Task: estimate the DFT (r2SCAN) result for a Zn atom (neighbours O at 1.97, 1.98, 2.01 and 2.02 Å; nearest metal Zn at 3.03 Å; 2.3 Å from the defect) at an O vacancy holding two H (charge +1; as two H on metals; the missing O was bonded to 2 Ga and 1 Zn; nearest metals Ga at 1.7 Å, Zn at 1.8 Å, Ga at 2.9 Å, Zn at 3.5 Å and Zn at 3.5 Å) in amorphous GaZnO_x (Ga/Zn = 1/5) (remark: a learned potential made the glass; this form is never the stable one in HSE06).
Answer: s-channel spin population in the atom's projector augmented-wave sphere -0.004 electrons, atomic p spin population (PAW sphere) -0.004 electrons and local d spin magnetization in the PAW sphere 0.010 electrons

Q: What does DD-r2SCAN give for As on Hf's site in monoclinic HfO2 (space group P21/c) (net spin 0 μB at charge +1 and 1 μB at charge 0) (remark: one charge is never the lowest (negative U); the host also self-traps holes; such values missed their lab check)?
A: The vertical emission energy for radiative hole capture at charge state 0 is 1.04 eV and the vertical photoionization energy for hole emission from charge state +1 is 5.62 eV.

Q: What does DFT (r2SCAN) give for missing O atom with 2 F atoms added, near the boundary of amorphous Al2O3 on amorphous InGaZn4O7 (distance from interface 1 into the amorphous Al2O3: 0.7 Å) (remark: one site in one model; shallow levels aren't counted)?
A: The thermodynamically stable charge state for all Fermi levels in the gap of amorphous InGaZn4O7 is 0.00 e.

Q: What does harmonic transition-state theory on optB88-vdW//rev-vdW-DF2 give for Ta(CH3)F4(a) + H(a) → TaF4(a) + CH4(a) on Al3Ta(110) (Al-terminated) (remark: the same calculation in rev-vdW-DF2 missed its lab check on barriers; a lower minimum lies just before the saddle)?
A: The log10(kf/s⁻¹) at 200 °C, per site at unit coverages is 6.4, the log10(kf/s⁻¹) at 300 °C, per site at unit coverages is 7.5 and the log10(kf/s⁻¹) at 400 °C, per site at unit coverages is 8.3.

Task: estimate the RPBE//r2SCAN+rVV10 result for the reaction SiCl2(g) + H* → SiHCl2* (insertion in a surface bond) at a surface Si atom on H-covered Si(111) (1.15 nm² cell) (remark: not checked against measurements).
Answer: reactant adsorption energy (negative if bound) 0.10 eV and reaction energy relative to the separated reactants -1.08 eV

Task: estimate the hybrid DFT (HSE06) result for a near-interface N vacancy in SiO2/Si3N4 (distance to interface 2 = 1.1 Å, in a-Si3N4, Si coordination number 3) (remark: one site in one model; the defect moves or rebonds away from this site; this method missed its lab check).
Answer: Fermi-contact term A_iso for Si-29, atom of highest spin density, q = 0 -694.6 MHz

Task: estimate the PBEsol on HSE06 geometries result for a B_Si-P_Si pair in β-Si3N4 (charge -1, spin 1/2, about C1 symmetry, nucleus: Si with 4 N at 1.72 to 1.74 Å, 3.15 Å from the atom with the most spin) (remark: this charge is never the stable one).
Answer: local spin population from Voronoi analysis 0.029 electrons

Task: estimate the RPBE ΔSCF on r2SCAN+rVV10 geometries result for a surface Ru atom (bonded to 6 Al and 4 Ru, and to 2 C and Co of the adsorbate; 0.2 Å above the adsorbate-free surface's top heavy atom) beside intact adsorbed Co(CO)3(NO) on bare RuAl(110) surface (surface coverage 1.00 nm⁻²) (remark: its lab check passed, but had no case like this; at best metastable, as a reacted form is lower).
Answer: binding energy offset of the ruthenium 3d5/2 photoemission peak from the substrate's own peak 0.60 eV